Computed values

PBEsol on HSE06 geometries gives a N–Ta defect pair (N_O–Ta_Hf) in monoclinic HfO2 (charge +1, spin 1/2, on the O site with 3 Hf at a mean 2.08 Å, about C1 symmetry, nucleus: O with 3 Hf at 2.05 to 2.13 Å, 2.79 Å from the atom with the most spin) (remark: this charge is never the stable one) an isotropic ¹⁷O hyperfine coupling a of -5.26 MHz, an axial ¹⁷O hyperfine coupling b (A∥ = a + 2b) of -6.00 MHz and a net spin on the atom (in its Voronoi cell) of 0.038 electrons.
HSE06 gives Al on Zr's site next to F on O's site in monoclinic ZrO2 (space group P21/c) (charge +1, spin 1/2, on the O site with 3 Zr at a mean 2.09 Å, about C1 symmetry, nucleus: O with 3 Zr at 2.13 to 2.24 Å and 1 O at 2.38 Å, with the most spin) (remark: a lower, rearranged state exists) an isotropic ¹⁷O hyperfine coupling a of -56.3 MHz, an axial ¹⁷O hyperfine coupling b (A∥ = a + 2b) of -111 MHz, a quadrupole coupling eQVzz/h of ¹⁷O of -11.8 MHz, a field-gradient asymmetry η of 0.01, a net spin on the atom (in its Voronoi cell) of 0.717 electrons and a net s spin on the atom (in its PAW sphere) of 0.012 electrons.
DD-PBE0 on HSE06 geometries gives a Ga–Ga defect pair (Ga_Si–Ga_Si) in quartz (SiO2) (space group P3221, trigonal) (charge -1, spin 1/2, about C1 symmetry, nucleus: O with 1 Si at 1.58 Å and 1 Ga at 1.78 Å, 2.91 Å from the atom with the most spin) an isotropic ¹⁷O hyperfine coupling a of -1.88 MHz, an axial ¹⁷O hyperfine coupling b (A∥ = a + 2b) of -3.08 MHz, a quadrupole coupling eQVzz/h of ¹⁷O of -5.17 MHz and a net spin on the atom (in its Voronoi cell) of 0.014 electrons.
r2SCAN on HSE06 geometries gives a C–Ga defect pair (C_O–Ga_Al) in alpha-Al2O3 (space group R-3c, rhombohedral) (charge +1, spin 1/2, about C1 symmetry, nucleus: O with 3 Al at 1.81 to 1.98 Å and 1 Ga at 2.08 Å, 2.56 Å from the atom with the most spin) (remark: this charge is never the stable one; in a test radical the isotropic part was over 25% off the all-electron value) an isotropic ¹⁷O hyperfine coupling a of -22.1 MHz and an axial ¹⁷O hyperfine coupling b (A∥ = a + 2b) of -11.2 MHz.